DFT results

| Crystal | Space group | System | Method | Surface energy σ [J/m^2] |
|---|---|---|---|---|
| Cr₅B₃ | I4/mcm | (211) face, spin-paired calculation | DFT-r2SCAN | 3.8 |